First-principles data

HgZnSSe [Pmm2] was studied in DFT (PBEsol), where its lattice constant a equals 4.010 Å, its lattice constant b equals 4.065 Å, its lattice constant c equals 5.810 Å, its density equals 6.610 g/cm³ and its mean distance to the nearest neighbour equals 2.422 Å. Within DFT-LDA, a freestanding sheet of CoVS$_{2}$Br$_{2}$ (+1.5% biaxial strain in its plane) is found to have a mean distance to the nearest neighbour of 2.315 Å, a height between the outermost atoms of 5.551 Å, a shortest distance from V to its first shell of neighbours of 2.346 Å and a longest distance from V to its first shell of neighbours of 2.481 Å. Within PET-OMat-S (machine-learned potential), NiAl$_{4}$ [C2/m] (at 10 GPa) is found to have a volume of 14 Å³/atom. Heusler MnRh2Ge [Fm-3m] was studied in PW91, where its net magnetic moment equals 1.2 μB/atom. As measured, MnRh2Ge (Fm-3m) has a saturation moment per atom of 1.07 μB (L21, spontaneous magnetisation at 4.2 or 5 K). Within DFT-LDA, SiGe [R-3m] is found to have a lowest optical phonon at the zone centre (negative if imaginary) of 79.05 cm⁻¹. TiO2 [Fd-3m] (+2.25% biaxial strain in the (001) plane, other dimensions held) was studied in DFT-LDA, where its static dielectric constant equals 8. As measured, unstrained TiO2 (rutile, P42/mnm) has a static permittivity of 96. KNa$_{2}$PS$_{4}$ [I-42m] was studied in DFT (PBEsol), where its lowest optical phonon at the zone centre (negative if imaginary) equals 63.55 cm⁻¹. Cr$_{3}$GaO [Pm-3m] (at 10 GPa) was studied in DFT (PBEsol), where its volume equals 10 Å³/atom. Within MACE-MPA-0 (machine-learned potential), NaLiBi2O6 [R3] is found to have a bulk modulus of 87 GPa. Sc$_{4}$Sb$_{2}$O [I4/mmm] was studied in DFT (PBE), where its calculated band gap equals 0.0 eV. Within vdW-DF-C09, ScY$_{2}$Al$_{3}$N$_{6}$ [P3m1] is found to have a calculated band gap of 2.4 eV. Within PBE+D3(BJ), Sn$_{2}$MgO$_{3}$ [Cmm2] is found to have a volume of 17 Å³/atom. Within rigid-ion Morse (force field), gamma-magnesium orthosilicate (-3% biaxial strain in the (001) plane) is found to have an energy relative to the unstrained cell of 19.46 meV/atom and a mean in-plane stress, positive in tension of -11.42 GPa. A freestanding sheet of MoZrTaS$_{6}$ was studied in r2SCAN meta-GGA (remark: doubtful), where its work function equals 5.7 eV. Within MACE-MPA-0 (machine-learned potential), ScGaAl$_{2}$N$_{4}$ [Pm] (remark: without LO-TO splitting) is found to have a highest zone-center phonon frequency of 702 cm-1. Within PET-OMAD-S (machine-learned potential), In$_{2}$GaP$_{2}$Sb [P3m1] is found to have an elastic constant C44 of 21.50 GPa.